Calculated properties

crystal & symmetry & method & remark & net moment [μB per atom] \\
\hline
diiron arsenide (Fe$_{2}$As) & P4/nmm, #129 & r2SCAN+rVV10 & - & 0.00 \\
TcAu2Tl5 & I4/mcm & r2SCAN meta-GGA & - & 0.26 \\
ZrB$_{8}$ & P$\bar{3}$m1, #164 & r2SCAN meta-GGA & - & 0.00 \\
Nb$_{11}$Cr$_{2}$O$_{8}$ & I4/mmm, #139 & r2SCAN meta-GGA & - & 0.00 \\
NbZnN & P4mm, #99 & r2SCAN meta-GGA & - & 0.00 \\
Pt$_{2}$TiSc & Cmcm, #63 & r2SCAN meta-GGA & - & 0.00 \\
MnFeF6 & P-3 & HSE06 hybrid DFT & - & 0.29 \\
In$_{2}$BaSe$_{4}$ & Pnma, #62 & r2SCAN meta-GGA & - & 0.00 \\
BaFe2O4 & R-3m & r2SCAN+U & - & 0.36 \\
In2GeS & I-42d & r2SCAN+rVV10 & - & 0.00 \\
double perovskite MgBa$_{2}$TeO$_{6}$ & - & r2SCAN meta-GGA & - & 0.00 \\
AlFe$_{5}$GeSi$_{3}$ & R3m, #160 & r2SCAN meta-GGA & - & 0.00 \\
CuBa$_{5}$C$_{2}$O$_{2}$ & Pm, #6 & r2SCAN meta-GGA & the magnetic order is undecided & 0.02 \\
Ca$_{3}$O$_{2}$ & P$\bar{3}$m1, #164 & r2SCAN meta-GGA & - & 0.00 \\
alpha-ThSi2-type lanthanum disilicide & - & r2SCAN meta-GGA & - & 0.00 \\
RbNaCoMnSe3 & Cmc21 & r2SCAN meta-GGA & - & 0.00 \\
Cu$_{3}$Pd$_{2}$Ni$_{3}$ & R$\bar{3}$m, #166 & r2SCAN meta-GGA & - & 0.28 \\
NbHfSi$_{2}$ & Pmc2$_{1}$, #26 & r2SCAN meta-GGA & - & 0.00 \\
Na5MnOF5 & R3m & r2SCAN+U & - & 0.00 \\
SnSF$_{2}$ & P3m1, #156 & r2SCAN+rVV10 & - & 0.00 \\
InPd$_{6}$Ba$_{2}$B & Fm$\bar{3}$m, #225 & r2SCAN meta-GGA & - & 0.00 \\
Mn$_{8}$Si & P2$_{1}$/m, #11 & r2SCAN meta-GGA & - & 0.12 \\
CdCu$_{3}$SbS$_{5}$ & Pmn2$_{1}$, #31 & r2SCAN+rVV10 & - & 0.00 \\
AlMgSb & P3, #143 & r2SCAN+rVV10 & - & 0.00 \\